DFT results

ZnAl2Te4 (Pc) by HSE06 with independent particles, at long wavelengths → zero-frequency IPA birefringence from the HSE06 band structure 0.022, long-wavelength refractive index (HSE06-IPA) 2.62
BeZn₃Al₄Sb₄Te₄ (Pm) by HSE06 with independent particles, at long wavelengths → zero-frequency IPA birefringence from the HSE06 band structure 0.035, long-wavelength refractive index (HSE06-IPA) 2.88
CsSi₈H (P2₁/m) by HSE06 with independent particles, at long wavelengths → zero-frequency IPA birefringence from the HSE06 band structure 0.155
Ca3PdP2 (Pnma) by HSE06 with independent particles, at long wavelengths → zero-frequency IPA birefringence from the HSE06 band structure 0.130, long-wavelength refractive index (HSE06-IPA) 3.11
β′-molybdic oxide by HSE06 with independent particles, at long wavelengths → zero-frequency IPA birefringence from the HSE06 band structure 0.143, long-wavelength refractive index (HSE06-IPA) 2.30; vs lab value: MoO3 (Pnma): refractive index 2.3
BaPdF₅ (C2/c) by HSE06 with independent particles, at long wavelengths → zero-frequency IPA birefringence from the HSE06 band structure 0.399, long-wavelength refractive index (HSE06-IPA) 1.83